First-principles data

the aqueous cleavage of the Si-Si bond of Si(SiH3)2F-SiH3 (a cluster model of silicon) by HF2⁻, 3 further explicit waters, etchant at 1 mol/L, associative path; DLPNO-CCSD(T)/CBS//B3LYP-D4 plus ωB97M-V/SMD solvation (remark: this method missed its lab check; no saddle was found, so a constrained structure stands in for it); G_rel of the 1st TS (forming Si–F bond, 25 °C, zero at separated reactants): 49.2 kJ/mol